The initial uptake of BCl3 with no inhibitor on bare Si(100), with buckled dimers (p(2×2)) versus dried amorphous SiO2, with strained, exposed Si and 1.4 free OH per nm² (precursor at 10 Pa) was studied in transition-state theory on r²SCAN+rVV10 (no better than guessing on published processes) (remark: this method missed its lab check on sticking probabilities; first steps on ideal surfaces, not a film's selectivity; one patch of a glass that a learned potential made; the limits are for a further step that takes 1 s or no time; the slab has a lower form; this approach missed its lab check on selectivity; uptake on bare Si may be too high), where its lower-bound Δlog₁₀(uptake rate) at 500 °C (bare Si minus dried SiO2) equals 0.7, its lower-bound Δlog₁₀(uptake rate) at 600 °C (bare Si minus dried SiO2) equals -0.9, its upper bound of the log10 uptake rate on bare silicon relative to dried SiO2 at 500 °C equals 4.4 and its upper bound of the log10 uptake rate on bare silicon relative to dried SiO2 at 600 °C equals 5.7.